HSE06 on r2SCAN+rVV10 geometries predicts that Na+In co-substituted ZnO in the zinc blende structure (cation site fractions: Na 8.33%, In 8.33%) (stress-free, one quasi-random Zn40Na4In4O48 cell) (remark: not checked against measurements) has a ΔE<sub>VBM</sub> with respect to the wurtzite phase (aligned at anion sites) of 0.04 eV and a ΔE<sub>c</sub> relative to wurtzite (anion-aligned) of -0.07 eV.
HSE06 on r2SCAN+rVV10 geometries predicts that layered hexagonal phase of GaN containing calcium at 16.7% and tin at 16.7% of the cation sites, constrained to stay flat (stress-free, one quasi-random Ga32Ca8Sn8N48 cell) (remark: not checked against measurements) has a ΔE<sub>VBM</sub> with respect to the wurtzite phase (aligned at anion sites) of 0.07 eV and a ΔE<sub>c</sub> relative to wurtzite (anion-aligned) of 0.06 eV.
HSE06 on r2SCAN+rVV10 geometries gives Zn<sub>0.67</sub>Mg<sub>0.33</sub>O:Sc with compensating cation vacancies, layered hexagonal with the layers fixed flat, cation-site fractions 4.17% Sc and 2.08% vacant (stress-free, one quasi-random Zn29Mg16Sc2O48 cell) (remark: not checked against measurements) a ΔE<sub>VBM</sub> with respect to the wurtzite phase (aligned at anion sites) of -0.01 eV and a ΔE<sub>c</sub> relative to wurtzite (anion-aligned) of 0.10 eV.
HSE06 on r2SCAN+rVV10 geometries gives ZnO in the NaCl (B1) structure containing 4.17% sodium and 4.17% yttrium on the metal sites (stress-free, one quasi-random Zn44Na2Y2O48 cell) (remark: not checked against measurements) a ΔE<sub>VBM</sub> with respect to the wurtzite phase (aligned at anion sites) of 0.02 eV and a ΔE<sub>c</sub> relative to wurtzite (anion-aligned) of 0.27 eV.